Task: estimate the r2SCAN meta-GGA result for monoclinic Ta4BS5 (space group C2/m).
Answer: density 8.46 g/cm³, energy above competing phases 18 meV/atom, cohesive energy 6.43 eV/atom and states at Fermi level 0.20 per eV per atom

Task: estimate the r2SCAN meta-GGA result for Li3Zn2Sn4 (space group P63/mmc).
Answer: density 5.34 g/cm³, energy above competing phases -12 meV/atom, cohesive energy 2.58 eV/atom and states at Fermi level 0.20 per eV per atom

Task: estimate the r2SCAN meta-GGA result for YAu2 (space group Imma).
Answer: density 12.32 g/cm³, energy above competing phases 88 meV/atom, cohesive energy 4.47 eV/atom and states at Fermi level 0.48 per eV per atom

Task: estimate the r2SCAN meta-GGA result for rhombohedral In3Se2 (space group R-3m).
Answer: density 5.86 g/cm³, energy above competing phases 145 meV/atom, cohesive energy 2.85 eV/atom and states at Fermi level 0.31 per eV per atom

Task: estimate the r2SCAN meta-GGA result for CdZn3Se4 (space group P-43m).
Answer: density 5.36 g/cm³ and energy above competing phases 14 meV/atom

Task: estimate the r2SCAN meta-GGA result for orthorhombic TaFeP (space group Pnma).
Answer: density 11.94 g/cm³, energy above competing phases -46 meV/atom, cohesive energy 6.05 eV/atom and states at Fermi level 0.23 per eV per atom

Q: What does r2SCAN meta-GGA give for hexagonal LuHgIn (space group P63mc)?
A: The density is 11.38 g/cm³, the energy above competing phases is -34 meV/atom and the states at Fermi level is 0.15 per eV per atom.

Task: estimate the r2SCAN meta-GGA result for trigonal Hf3TaAl2C2 (space group P3m1).
Answer: density 10.40 g/cm³, energy above competing phases 40 meV/atom, cohesive energy 6.93 eV/atom and states at Fermi level 0.31 per eV per atom

Task: estimate the r2SCAN meta-GGA result for hexagonal ZrTaNi6 (space group P-6m2).
Answer: density 10.48 g/cm³, energy above competing phases 11 meV/atom, cohesive energy 5.58 eV/atom and states at Fermi level 0.41 per eV per atom

Task: estimate the r2SCAN meta-GGA result for orthorhombic Y2CrSbO7 (space group Imma).
Answer: density 5.82 g/cm³, energy above competing phases -9 meV/atom and cohesive energy 6.01 eV/atom

Task: estimate the r2SCAN meta-GGA result for MgS2O7 (space group P-1).
Answer: density 2.46 g/cm³, energy above competing phases -72 meV/atom and cohesive energy 4.54 eV/atom

Q: What does r2SCAN meta-GGA give for orthorhombic Gd2CoSn6 (space group Cmmm)?
A: The density is 8.19 g/cm³, the energy above competing phases is 15 meV/atom, the cohesive energy is 3.99 eV/atom and the states at Fermi level is 0.43 per eV per atom.

Task: estimate the r²SCAN+rVV10 result for K2Zn5As4 (space group Cmcm).
Answer: density 5.04 g/cm³, energy above competing phases -3 meV/atom and cohesive energy 2.49 eV/atom

Q: What does r2SCAN meta-GGA give for tetragonal Ho3Co2Al5 (space group P4/mbm)?
A: The density is 6.84 g/cm³, the energy above competing phases is 1 meV/atom and the states at Fermi level is 0.59 per eV per atom.

Task: estimate the r²SCAN+rVV10 result for tetragonal RbCu4Se3 (space group P4/mmm).
Answer: density 6.09 g/cm³, energy above competing phases 13 meV/atom, cohesive energy 3.63 eV/atom and states at Fermi level 0.37 per eV per atom

Q: What does r2SCAN meta-GGA give for Dy4Ir7Ge6 (space group Im-3m)?
A: The density is 13.89 g/cm³, the energy above competing phases is -83 meV/atom and the states at Fermi level is 0.30 per eV per atom.

Task: estimate the r2SCAN meta-GGA result for TiOS (space group P213).
Answer: density 4.02 g/cm³, energy above competing phases 99 meV/atom and cohesive energy 5.81 eV/atom

Q: What does r²SCAN+rVV10 give for MgAg6Sn (space group P4/mmm)?
A: The density is 9.22 g/cm³, the energy above competing phases is 17 meV/atom, the cohesive energy is 3.07 eV/atom and the states at Fermi level is 0.29 per eV per atom.

Task: estimate the r2SCAN meta-GGA result for hexagonal Mg2Ga (space group P-62c).
Answer: density 3.33 g/cm³, energy above competing phases -3 meV/atom, cohesive energy 2.24 eV/atom and states at Fermi level 0.29 per eV per atom
When it is measured, the density is 3.25 g/cm³ (single crystal, X-ray density).

Task: estimate the r²SCAN+rVV10 result for Nd3NSe3 (space group Pnma).
Answer: density 6.41 g/cm³ and energy above competing phases -7 meV/atom

Q: What does r2SCAN meta-GGA give for monoclinic BeSiSbP (space group Cc)?
A: The density is 3.89 g/cm³, the energy above competing phases is 63 meV/atom and the cohesive energy is 3.77 eV/atom.

Task: estimate the r2SCAN meta-GGA result for orthorhombic VWNi6 (space group Pmm2).
Answer: density 10.86 g/cm³, energy above competing phases 1 meV/atom, cohesive energy 5.20 eV/atom and states at Fermi level 0.65 per eV per atom

Q: What does r2SCAN meta-GGA give for orthorhombic YAlN2 (space group Pmc21)?
A: The density is 4.32 g/cm³, the energy above competing phases is 234 meV/atom and the cohesive energy is 5.88 eV/atom.

Q: What does r2SCAN meta-GGA give for monoclinic Ag2TiO3 (space group C2/c)?
A: The density is 6.48 g/cm³, the energy above competing phases is 9 meV/atom and the cohesive energy is 4.89 eV/atom.